DFT results

| Compound | Case | Functional | Remark | Result |
|---|---|---|---|---|
| Cl-terminated Si(001)-(2×1) | reaction AsH3(g) + Cl* → AsH2* + HCl(g) (exchange with a surface group; the two bonds swap partners) at a surface Si atom, computational cell spanning 2.36 nm^2 | r²SCAN+rVV10 | - | change in the cell's outward dipole (after the step, with any gaseous product gone, from the surface before the step) 0.13 e Å |
| amorphous SiO2 surface with a coverage of 4.1 OH/nm² | etch step (*O)3Si(OH) + H2O(g) → (*O)2Si(OH)2 + *OH (H2O breaking the Si-O back bond, with a neighbouring group of the surface as the proton's relay), at the silicon atom originally bound to oxygen at 1.59, 1.62, 1.64 and 1.65 Å, with the 1.65 Å bond being cleaved, 1.45 nm² slab model | r²SCAN+rVV10 | one patch of a glass that a learned potential made; one site of one small amorphous model; the surface is metastable, as it has a lower form | change in the cell's outward dipole (with the products adsorbed, from the surface before the step) 0.23 e Å |
| clean Si(001)-2×1, with its top layer of Ge | reaction GaCH3(g) → GaCH3* (adsorption of a growth species), 2.36 nm² cell | r²SCAN+rVV10 | - | change in the cell's outward dipole (with the molecule adsorbed, from the slab before adsorption) 0.21 e Å |
| Ge(111), with one H on each top Ge atom | etch step (*Ge)3GeH + HF(g) → (*Ge)2GeHF + *GeH (HF breaking the Ge-Ge back bond), 1.25 nm² cell | r²SCAN+rVV10 | - | change in the cell's outward dipole (at the transition state, from the surface before the step) -0.14 e Å; Hirshfeld charge of the reacting F atom (at the transition state) -0.14 e; Hirshfeld charge of the reacting H atom (at the transition state) 0.04 e; change in the cell's outward dipole (with the products adsorbed, from the surface before the step) -0.16 e Å |
| β-Si3N4(10-10) surface with 4.5 NH2 groups and 4.5 NH groups per nm² | etch step (*N)3Si(NH2) + HF(g) + NH3(g) → (*N)3SiF + NH3(g) + NH3(g) (HF replacing NH2, with NH3 as the proton's relay), lateral cell size: 1.32 nm² | r²SCAN+rVV10 | - | change in the cell's outward dipole (after the step, with any gaseous product gone, from the surface before the step) -0.10 e Å |